[r2SCAN meta-GGA] Ti7N8 (space group Fm-3m): minimum plasma energy over polarizations = 5.36 eV, second-highest principal plasma energy divided by the highest = 1, total solar absorptance of a smooth, flat surface = 47 %, daylight transmittance at a film thickness of 200 nm = 0.00 %, −ε′/ε″ (555 nm) = 0.00, reflectance at 555 nm = 30 %
[DFT (PBEsol)] trigonal Nb5Sc4C4N5 (space group P-3m1): formation energy = -1.36 eV atom⁻¹
[r2SCAN+U with independent particles and r2SCAN+U's gap, at long wavelengths] monoclinic V2TiO6 (space group Cm): Δn(ω→0) in the IPA = 0.343, static refractive index in the independent-particle approximation = 2.57
[r2SCAN meta-GGA] rhombohedral ordered Ge0.5Si0.5 (space group R-3m): calculated direct gap E_g^dir = 1.24 eV
[r2SCAN meta-GGA] monoclinic PbZnP8 (space group P21/m): bulk modulus B_0 = 47 GPa
[DFT (PBEsol)] hexagonal SnGaHf4C2 (space group P-6m2), (10-11) face: surface energy γ = 2.15 J/m2
[r2SCAN meta-GGA] cubic Co4K3As4 (space group I-43m): maximum local moment m_max = 1.67 Bohr magnetons, saturation magnetic polarisation J_s = 0.00 T, unsigned degree of spin polarisation at E_F = 0.00 %, energy change from FM to the most stable non-FM ordering = -106 meV per magnetic atom
[r2SCAN+rVV10] orthorhombic Bi8PbSe (space group Imm2): mass density = 9.51 g/cc, E_compound − E_competing phases = 54 meV atom⁻¹, cohesion energy = 2.70 eV atom⁻¹, density of states at the Fermi level = 0.06 per eV per atom